DFT results

Formula	Symmetry	System	Theory	Surface energy σ [J m-2]
Zn3S2Se	P31m	(10-10) surface, 5.8 Å film	DFT-r2SCAN	0.47